First-principles data

formula  space group  system  method  N(E) within ~0.2 eV of EF [states/eV per atom]
YPdAs2  P4/nmm  (101) surface, 11.1 Å film  DFT-PBEsol  0.570